According to rev-vdW-DF2, AlI2 on Al/Ir-terminated IrAl(110) (remark: some starts fell apart, so it may be short-lived) has a nearest surface Ir distance from adsorbate Al of 2.35 Å, a shortest bond between an Al atom of the adsorbate and an Al atom of the surface of 3.10 Å, a nearest surface Ir distance from adsorbate I of 2.77 Å and a longest Al-I bond length in the adsorbate of 2.80 Å.